Simulation summary

crystal & symmetry & case & theory & result \\
\hline
diamond cubic Si & Fd-3m & Al on Si's site next to In on Si's site, charge -1, spin 1/2, about C3v symmetry, nucleus: Si with 4 Si at 2.35 to 2.36 Å, 5.81 Å from the atom with the most spin, mean of 3 alike & PBEsol on HSE06 geometries & ∫(ρ↑ − ρ↓) dV over the atom's Voronoi cell 0.013 electrons \\
monoclinic HfO2 & P21/c & vacancy of O, charge -1, spin 1/2, on the O site with 4 Hf at a mean 2.20 Å, about C1 symmetry, nucleus: Hf with 7 O at 2.04 to 2.26 Å, 5.75 Å from the atom with the most spin & PBEsol on HSE06 geometries & ∫(ρ↑ − ρ↓) dV over the atom's Voronoi cell 0.019 electrons \\
4H-carborundum & - & N$_\text{i}$–H$_\text{i}$ pair, 4H polytype, charge +1, spin 1/2, about Cs symmetry, nucleus: Si with 4 C at 1.84 to 1.88 Å, 2.65 Å from the atom with the most spin, mean of 2 alike & HSE06 & ∫(ρ↑ − ρ↓) dV over the atom's Voronoi cell 0.052 electrons; site-projected net spin of s character (PAW sphere) 0.006 electrons; p-orbital spin population in the atom's PAW sphere 0.035 electrons; d contribution to the site's PAW-sphere spin magnetisation 0.009 electrons \\
α-quartz silicon(IV) oxide & - & Fe$_\text{i}$, charge +2, spin 2, about C1 symmetry, nucleus: Si with 4 O at 1.60 to 1.68 Å, 3.6 Å from the atom with the most spin & r²SCAN on HSE06 geometries & ∫(ρ↑ − ρ↓) dV over the atom's Voronoi cell 0.003 electrons \\